Simulation summary

Calculations on the N2H4* → NH2NH* + H* step on the (111) facet of Ir precovered with 1.9 hfac per nm² (1.61 nm² cell, hfac: hexafluoroacetylacetonate) with r²SCAN+rVV10//rev-vdW-DF2 (remark: not checked against measurements) yield a Δ_rE for separately adsorbed species of 0.17 eV. With r²SCAN+rVV10//rev-vdW-DF2, we obtain for the reaction Ni(EtCp)* + H* → Ni* + EtCpH* on Al-terminated NiAl(100) (EtCpH: 1-ethylcyclopentadiene) (remark: this method puts whole depositions too far uphill) a Δ_rE for separately adsorbed species of 0.59 eV. With r²SCAN+rVV10, we obtain for the reaction Si-O + NH3 → Si-NH2 + H-O of one molecule with one Si-O bond in amorphous Y2Si2O7 (mean over 3 typical bonds) (remark: this method missed its lab check on reaction energies; a learned potential made the glass; the search is unsure in glasses with a metal; at some sites it includes a lasting rearrangement of the glass) an overall reaction energy from the free gas molecule and guest-free glass to the product (negative if downhill) of 1.29 eV. With optB88-vdW//rev-vdW-DF2, we obtain for H2O* scission to OH* + H* on Si-terminated PtSi (011) (axis convention b < a < c) precovered by 15.8 Si nm⁻² (surface cell area 1.58 nm²) (remark: not checked against measurements; the surface itself rearranges; the layer rearranges into a lower form than its reference; an adsorbed state may be short-lived; the search may have missed a lower arrangement of the layer) a Δ_rE for separately adsorbed species of -1.96 eV. With r²SCAN+rVV10, we obtain for the etch step (*Ge)2(*GeH)Ge(OH) + HBr(g) → (*Ge)(*GeH)GeBr(OH) + *GeH (HBr breaking the Ge-Ge back bond) on (100) face of germanium in the 2×1 reconstruction, with each dimer passivated by one OH and one H and OH confined to one side of the row (at the Ge that loses its 2.44 Å bond, starting from O at 1.80 Å and Ge at 2.44, 2.45, 2.52 Å, 1.28 nm² surface cell) (remark: not checked against measurements) an E(product) − E(separated reactants) of -0.45 eV. Calculations on MoOI2* → MoI2* + O* on the Si-terminated Mo5Si3(110) surface with rev-vdW-DF2 (remark: this method puts whole depositions too far uphill) yield a Δ_rE for separately adsorbed species of -0.80 eV. Calculations on the reaction Ge-S + NH3 → Ge-NH2 + H-S of one molecule with one Ge-S bond in GeS2 in the amorphous state (min. found across such bonds) with PBE0-D3(BJ) on r²SCAN+rVV10 geometries (remark: the same calculation in r2SCAN+rVV10 missed its lab check on reaction energies; a learned potential made the glass; includes a settling of the glass itself) yield an overall reaction energy from the free gas molecule and guest-free glass to the product (negative if downhill) of -0.98 eV. With RPBE//rev-vdW-DF2, we obtain for the reaction Al(Me-amd)I2* → Al(Me-amd)I* + I* on Al/Cu-terminated η2-CuAl(001) (axes b < c < a) (Me-amd: N,N'-dimethylacetamidinate) (remark: this method puts whole depositions too far uphill) a Δ_rE for separately adsorbed species of -0.44 eV. Calculations on the elementary step *Al(CH3)3F + *WF5 → *Al(CH3)2F + *W(CH3)F5 on the W(110) surface with RPBE//rev-vdW-DF2 (remark: this method puts whole depositions too far uphill; a pose with a barely broken bond is lower; a bond is so stretched that an adsorbate may be little more than its pieces) yield a Δ_rE for separately adsorbed species of 0.46 eV. Calculations on the reaction Si2H6* → 2 SiH3* on Si-terminated CoSi2(111) precovered with 6.3 CH2CHCH2 per nm² (1.12 nm² cell) with rev-vdW-DF2 (remark: not checked against measurements; the surface itself rearranges; the layer rearranges into a higher form than its reference, and a lower one may exist; the search may have missed a lower arrangement of the layer) yield a Δ_rE for separately adsorbed species of 0.93 eV. With ωB97M-V//r²SCAN+rVV10, we obtain for the etch step *OH + *OH → *O + H2O(g) (H2O forming from OH and a neighbouring OH; once the site has reacted with 2 HCl) on (110) face of rutile TiO2 without adsorbates (1.15 nm² surface cell) (remark: not checked against measurements; sensitive to the slab's thickness; the initial surface may have a lower form) an overall reaction energy to the desorbed products of 2.34 eV and a surface reaction energy before product desorption of 0.59 eV. With RPBE//r²SCAN+rVV10, we obtain for the etch step (*NH)3SiF + HF(g) + HF(g) → (*NH)2SiF2 + *NH2 + HF(g) (HF breaking the Si-N back bond, with a second HF as the proton's relay; NH in place of three of the site's O neighbours) on α-cristobalite SiO2(101) with 4.9 single silanols per nm² (1.63 nm² cell) (remark: not checked against measurements) an E_rxn, isolated reactants to isolated products of 0.12 eV, a lowest reaction energy found among the sites, separated reactants to separated products of -0.31 eV and a reaction energy with products still adsorbed, relative to the separated reactants of -0.03 eV. With RPBE//rev-vdW-DF2, we obtain for the surface reaction Al(CH3)2ClI* → Al(CH3)ClI* + CH3* on θ-phase CuAl2(101) (Al/Cu termination) (remark: this method puts whole depositions too far uphill) a Δ_rE for separately adsorbed species of -0.25 eV. With ωB97M-V//r²SCAN+rVV10, we obtain for the etch step ClF3(g) → ClF (near the surface, with no covalent bond to it) + 2 F (each on 2 Zr), with the surface's O-Zr and O-O formed (ClF3 breaking its Cl-F bond) on bare monoclinic ZrO2(001) (1.07 nm² cell) (remark: not checked against measurements; other bonds change too; the surface is metastable, as it has a lower form) an E(product) − E(separated reactants) of -4.79 eV. Calculations on the elementary step CH3CH2I* → CH3CHI* + H* on the Rh(111) surface precovered by 2.5 Me-amd nm⁻² (1.57 nm² cell, Me-amd: N,N'-dimethylacetamidinate) with optB88-vdW//rev-vdW-DF2 (remark: not checked against measurements) yield a Δ_rE for separately adsorbed species of 0.67 eV. Calculations on the ligand transfer Cl* + Hhfac → hfac* + HCl, which hands hfac to a top Cu atom (originally bonded to 3 Cl) on CuCl(110) slab (1.60 nm² surface cell) with ωB97M-V//r²SCAN+rVV10 (remark: not checked against measurements; the whole slab distorted, so it may not be the real surface) yield a net reaction energy including product desorption, relative to the separated reactants, for the lowest-energy surface form found of 0.78 eV.